Calculated properties

formula; system; functional; remark; isotropic ¹¹B hyperfine coupling a [MHz]; axial ¹¹B hyperfine coupling b (A∥ = a + 2b) [MHz]
hexagonal BN; complex formed by a N-on-B antisite defect and a C dopant on a B site, at the measured lattice, charge 0, spin 1/2, about C1 symmetry, nucleus: B with 3 N at 1.43 to 1.44 Å, 2.42 Å from the atom with the most spin, the higher in isotropic coupling's size of 2 such; r2SCAN on HSE06 geometries; in a test radical the isotropic part was over 25% off the all-electron value; 18.3; 2.85